rev-vdW-DF2 predicts that an ordered monolayer of the sulfonic acid C10H5F17O3S (R-SO3H → RSO3* + H*, R = 1H,1H,2H,2H-perfluorodecyl, H* on a surface anion) on clean ($\bar{1}$11) surface of monoclinic ZrO$_2$ (surface density 3.38 molecules per nm², 3 in each cell) (remark: this kind of calculation missed its lab check) has an adlayer thickness from the outermost atom of the uncoated surface to that of the adsorbates, disregarding hydrogen of 13.6 Å.

rev-vdW-DF2 gives an ordered monolayer of the alcohol C8H18O (R-OH → RO* + H*, R = octyl, H* on a surface anion) on unmodified AlN (10$\bar{1}$0) surface (surface density 2.59 molecules per nm², 2 in each cell) (remark: this kind of calculation missed its lab check) an adlayer thickness from the outermost atom of the uncoated surface to that of the adsorbates, disregarding hydrogen of 6.0 Å.